Relaxed structures from a DFT study of these cases:
- an O dangling bond (backed by one Al and one H) with F in place of the O near the interface of amorphous Al2O3 on monolayer WSe2
- an O dangling bond (backed by one Al and one H) near the interface of amorphous Al2O3 on monolayer WSe2

They can include metastable forms and reference structures, such as a clean host or a free molecule. Learned potentials proposed many of the starting structures, and made any amorphous part.

A periodic cell (Al64H8O100Se32W16), relaxed in r2SCAN+rVV10:
220
Lattice="13.1978 0 0 0 11.4296 0 0 0 19.3007" pbc="T T T"
Se 5.547 9.363 1.547
Se 0.607 0.778 1.611
Se 3.894 0.79 1.572
Se 7.206 0.801 1.581
Se 10.502 0.806 1.611
Se 2.237 3.639 1.583
Se 5.55 3.636 1.584
Se 8.843 3.659 1.619
Se 0.578 6.498 1.592
Se 3.894 6.479 1.55
Se 7.207 6.49 1.569
Se 10.493 6.526 1.63
Se 2.237 9.356 1.562
Se 8.855 9.369 1.574
Se 12.139 9.372 1.588
Se 12.126 3.684 1.657
W 3.892 2.692 3.25
W 2.249 5.546 3.241
W 5.545 5.55 3.237
W 0.594 8.406 3.243
W 3.899 8.388 3.206
W 7.19 8.405 3.22
W 2.262 11.257 3.246
W 5.547 11.266 3.232
W 0.605 2.698 3.274
W 7.195 2.695 3.267
W 10.484 2.705 3.29
W 8.84 5.561 3.276
W 12.141 5.574 3.296
W 10.494 8.428 3.267
W 8.841 11.266 3.255
W 12.154 11.267 3.269
Se 0.622 0.786 4.913
Se 3.907 0.784 4.914
Se 7.185 0.781 4.919
Se 10.489 0.784 4.931
Se 2.256 3.654 4.93
Se 5.536 3.652 4.92
Se 0.613 6.505 4.924
Se 3.898 6.499 4.895
Se 7.177 6.52 4.912
Se 10.485 6.533 4.946
Se 2.271 9.332 4.885
Se 5.529 9.348 4.876
Se 8.816 9.352 4.9
Se 12.156 9.366 4.928
Se 8.829 3.655 4.953
Se 12.15 3.654 4.955
H 1.478 8.116 7.119
H 1.751 11.192 7.128
H 9.575 6.279 7.438
O 12.374 0.624 7.672
H 7.48 8.536 7.726
O 6.998 9.38 7.782
O 9.735 10.301 7.752
O 1.515 10.552 7.812
O 1.432 2.24 7.899
O 9.485 5.464 7.939
Al 10.654 0.435 8.03
O 1.369 7.684 7.979
O 6.898 6.156 8.136
O 4.256 7.534 8.1
O 9.127 1.166 8.218
O 6.644 0.482 8.309
O 11.687 3.269 8.345
O 7.095 3.419 8.311
O 12.065 6.04 8.335
O 12.171 9.007 8.334
O 4.311 1.959 8.391
Al 13 2.204 8.444
Al 8.059 10.911 8.361
O 4.418 4.76 8.52
Al 5.352 8.961 8.482
O 4.252 10.327 8.601
Al 13.032 10.603 8.594
Al 5.4 3.321 8.693
Al 12.905 7.427 8.707
Al 10.949 4.775 8.83
Al 7.969 4.988 8.811
Al 5.392 6.332 8.885
Al 5.081 0.439 8.98
Al 2.765 7.359 9.026
Al 10.598 9.472 9.04
Al 2.638 2.036 9.068
Al 8.28 2.362 9.104
Al 2.48 10.303 9.371
O 9.338 3.728 9.533
O 11.382 11.056 9.635
O 2.32 5.876 9.833
O 5.96 8.041 9.822
O 9.788 8.227 9.872
O 2.729 0.505 10.013
O 0.754 10.111 10.029
O 8.383 10.5 10.099
O 13.18 1.75 10.215
Al 3.618 4.64 10.178
O 2.92 8.692 10.211
O 2.491 3.213 10.415
O 5.305 3.4 10.522
O 0.137 7.445 10.463
O 7.753 1.761 10.644
O 10.664 5.523 10.649
O 4.931 5.939 10.644
O 5.122 0.64 10.725
O 7.616 5.042 10.659
Al 11.973 0.738 11.136
Al 1.026 5.995 11.106
Al 8.543 8.976 11.113
Al 9.249 4.45 11.236
O 0.081 4.47 11.251
Al 10.713 7.271 11.275
Al 8.573 0.297 11.442
Al 0.004 9.223 11.376
Al 6.16 1.827 11.547
Al 0.925 2.808 11.493
Al 5.769 7.676 11.499
Al 6.039 4.762 11.583
Al 3.543 0.616 11.66
O 10.258 0.938 11.65
O 11.476 8.872 11.701
O 9.099 7.469 11.973
Al 3.013 8.674 12.002
O 6.916 8.942 12.024
O 10.461 3.484 12.152
Al 11.745 4.735 12.166
O 12.654 10.847 12.237
O 3.627 10.366 12.4
O 1.895 1.016 12.54
O 2.048 6.225 12.468
O 1.33 8.877 12.547
O 9.092 10.103 12.484
O 7.078 0.445 12.557
O 12.579 1.861 12.635
O 6.623 3.304 12.645
O 6.463 6.369 12.639
O 11.696 6.49 12.648
O 4.404 7.805 12.639
O 4.334 1.899 12.794
O 4.537 4.782 13.023
O 1.82 3.473 13.054
O 8.77 5.118 13.124
Al 10.851 10.016 13.066
Al 10.613 1.934 13.216
Al 8.126 6.756 13.161
Al 0.34 0.518 13.467
Al 7.395 9.668 13.606
Al 2.663 5.129 13.702
O 8.757 2.214 13.775
O 12.246 4.303 13.821
Al 5.029 6.484 13.809
Al 2.765 1.975 13.888
Al 5.224 3.228 13.915
Al 7.977 3.781 13.896
O 10.836 0.095 14.047
Al 7.535 1.013 14.143
Al 3.979 10.394 14.13
Al 11.84 7.085 14.281
Al 1.21 8.99 14.287
Al 0.513 3.573 14.363
O 7.923 8.046 14.353
O 11.004 8.706 14.37
O 5.61 9.974 14.623
O 0.523 10.568 14.704
O 0.973 1.884 14.848
O 3.593 6.213 14.833
O 2.91 9.119 14.844
O 7.96 10.885 14.793
O 3.364 0.475 14.863
O 6.169 1.826 14.931
O 3.691 3.218 14.95
O 6.581 4.33 14.861
O 0.245 7.662 14.942
O 11.016 2.338 14.973
O 1.438 4.931 15.027
Al 11.243 4.079 15.318
O 11.132 5.965 15.466
O 5.876 6.976 15.457
Al 10.675 0.671 15.732
O 9.44 4.194 15.916
Al 7.599 7.657 16.094
Al 10.6 8.966 16.115
O 12.835 3.634 16.239
Al 4.427 6.453 16.346
O 8.993 1.224 16.408
Al 5.802 10.166 16.404
O 12.282 0.547 16.539
O 9.448 7.725 16.528
O 9.965 10.498 16.54
Al 0.231 10.598 16.534
Al 8.274 10.932 16.546
Al 3.252 0.543 16.636
Al 0.322 1.878 16.646
Al 6.658 4.721 16.566
Al 6.119 1.787 16.706
Al 3.657 3.506 16.71
Al 0.922 4.842 16.703
Al 9.693 5.952 16.665
Al 3.064 8.984 16.662
Al 0.221 7.831 16.766
O 7.218 9.237 16.828
O 7.806 5.999 16.884
O 12.188 9.095 16.881
Al 9.007 2.843 17.02
O 4.883 4.817 16.994
O 1.378 9.195 17.004
O 4.104 10.409 16.965
O 6.631 0.172 17.085
O 1.548 0.524 17.07
O 4.367 1.896 17.16
O 7.192 3.127 17.263
O 2.064 3.659 17.345
O 3.773 7.625 17.366
O 0.408 6.292 17.466
O 10.544 5.483 18.133
O 10.286 2.875 18.214
H 11.449 5.815 18.198
O 12.858 2.192 18.393
H 11.86 2.389 18.356
H 10.477 3.835 18.384
H 0.071 2.897 18.914
